First-principles data

[PBEsol] (11-20) AuAg surface (P-6m2), 7.1 Å slab: theoretical band gap = 0.00 eV
[HSE06] (001) ZrPtSi2 surface (Cmcm), 9.8 Å slab: theoretical band gap = 0.00 eV
[HSE06] MoRuGe (P-6m2), (11-20) surface, 6.3 Å film: theoretical band gap = 0.00 eV
[HSE03] (110) Mg4Pd5Au surface (P4/mmm), 4.5 Å slab: theoretical band gap = 0.00 eV
[WC] Ni7GaP2 (I4/mmm): theoretical band gap = 0.00 eV
[LDA] CoPd (P-6m2): theoretical band gap = 0.00 eV [measured: Pd0.5Co0.5 (alloy): band gap 0 eV (metallic, no gap)]
[HSEsol+SOC] BaCaAg2Zn2 (P-3m1): theoretical band gap = 0.00 eV
[v2-sregTM] DyCuSn (P6_3mc): theoretical band gap = 0.00 eV
[r²SCAN+rVV10] MgRh2Ni (I-4m2): theoretical band gap = 0.00 eV
[PBEsol] cadmium sulphide (CdS) (R3m), (11-20) surface plane, 4.1 Å slab: theoretical band gap = 2.26 eV [measured: bulk CdS (phase not stated): band gap 2.4 eV (direct, bulk)]
[HSE06] (10-10) MgYPd4Sn2 surface (R-3m), 5.3 Å slab: theoretical band gap = 0.00 eV
[TM] TaPd3 (P21/m): theoretical band gap = 0.00 eV
[PBEsol] PdNiGeSi (Pmn21): theoretical band gap = 0.00 eV
[HSE06] (10-10) SrMg2Ag2Sn2 surface (R-3m), 5.4 Å slab: theoretical band gap = 0.00 eV
[rVV10] W4SnS10 (Cm): theoretical band gap = 0.00 eV
[r2SCAN] YNiP2 (I-4m2): theoretical band gap = 0.00 eV
[PBEsol] (010) Ti4TaMn surface (C2/m), 4.4 Å slab: theoretical band gap = 0.00 eV
[HSE06] (11-20) Ti4SiC2S surface (P-6m2), 7.7 Å slab: theoretical band gap = 0.00 eV
[LDA] (110) HfZrMoIr surface (F-43m), 6.9 Å slab: theoretical band gap = 0.00 eV
[SCAN] Zr3N2 (R-3c): theoretical band gap = 0.00 eV
[HSE06] (001) AgSn2Bi surface (Cmcm), 4.3 Å slab: theoretical band gap = 0.00 eV
[HSE06] Au3Sb2 (Pbam), (010) surface, 12.6 Å film: theoretical band gap = 0.00 eV
[vdW-DF-C09] pyrite PdN2 (Pa-3), (001) surface, 4.8 Å film: theoretical band gap = 0.00 eV
[PBEsol+DMFT] (001) Ni4ZnO5 surface (Immm), 14.6 Å slab (remark: not the ground state): theoretical band gap = 3.12 eV
[vdW-DF-C09] Au6Ag5Sn (C2/m): theoretical band gap = 0.00 eV
[HSE06] ScHfIrCo (F-43m): theoretical band gap = 0.00 eV
[HSE06] BaMgAuGa2 (Imm2), (100) surface, 8.9 Å film: theoretical band gap = 0.00 eV
[MS1] MgRuGa (I4mm), (110) surface, 9.0 Å film: theoretical band gap = 0.00 eV
[HSE12] Ta3W4 (I4/mmm): theoretical band gap = 0.00 eV
[HSE06] (001) TaNb2Mo2Si10 surface (Fmmm), 11.4 Å slab: theoretical band gap = 0.00 eV
[HSE06] Co4PdNi (P3m1): theoretical band gap = 0.00 eV
[r2SCAN] Mg8S3O2SeTe2 (Pmm2): theoretical band gap = 0.43 eV